Computed values

[rev-vdW-DF2] BaCuGe3 (space group I4mm): DOS within ~0.2 eV of EF = 0.260 states/eV per atom, modulus of rigidity (Hill average) = 29.04 GPa, Hill Young's modulus EH = 74.35 GPa, elastic constant C11 = 81.79 GPa, elastic constant C12 = 55.53 GPa, elastic constant C13 = 34.42 GPa
[rev-vdW-DF2] monoclinic ordered BaIn0.5Al1.5 (space group Cm): DOS within ~0.2 eV of EF = 0.161 states/eV per atom
[LDA+SOC] tetragonal Al2CuCo (space group P4/mmm): DOS within ~0.2 eV of EF = 0.548 states/eV per atom, maximum local spin moment = 0.001 μB
[OFR2] A15 Mo3Si, in the Ti3Si lattice: DOS within ~0.2 eV of EF = 0.523 states/eV per atom
[DFT-HSE06] rhombohedral Nb3W4 (space group R-3m), in the Ta4Nb3 lattice: DOS within ~0.2 eV of EF = 0.537 states/eV per atom
[DFT-r2SCAN] orthorhombic Mo (space group Cccm): DOS within ~0.2 eV of EF = 1.029 states/eV per atom
[DFT (LDA)] monoclinic NbS (space group Cm): DOS within ~0.2 eV of EF = 0.337 states/eV per atom, average Fermi velocity = 2.200 10⁵ m/s
[DFT-r2SCAN] orthorhombic ZrSi2CGe2 (space group Imm2): DOS within ~0.2 eV of EF = 0.281 states/eV per atom
[HSE06+D3(BJ)] Hf2TiSe4Te2 (space group C2/m): DOS within ~0.2 eV of EF = 0.129 states/eV per atom
[DFT (LDA)] tetragonal V2Te (space group P4/nmm): DOS within ~0.2 eV of EF = 0.862 states/eV per atom
[rSCAN] cubic Al2AgNi (space group Fm-3m): DOS within ~0.2 eV of EF = 0.225 states/eV per atom, average Fermi velocity = 11.01 10⁵ m/s
[r2SCAN+SOC] orthorhombic Ir5Mo (space group Cmmm), at 16 gigapascals: DOS within ~0.2 eV of EF = 0.660 states/eV per atom